Simulation summary

[transition-state theory on PBEsol with r2SCAN+rVV10's prefactor] isolated Na adatom on Ru(0001) (remark: the same calculation in r2SCAN+rVV10 missed its lab check on barriers; only a scale, as the barrier is under 3 kT): rate per path of hopping in the easiest direction (25 °C) = 5.6e+11 s⁻¹, rate per path of hopping in the easiest direction (100 °C) = 6.1e+11 s⁻¹, rate per path of hopping in the easiest direction (250 °C) = 6.7e+11 s⁻¹, rate per path of hopping in the easiest direction (400 °C) = 7.1e+11 s⁻¹
[transition-state theory on r2SCAN+rVV10] a single Mn adatom on Pt(111) under 3% of biaxial compression (remark: not checked against measurements): rate per path of hopping in the easiest direction (25 °C) = 1.6e+10 s⁻¹, rate per path of hopping in the easiest direction (100 °C) = 4.5e+10 s⁻¹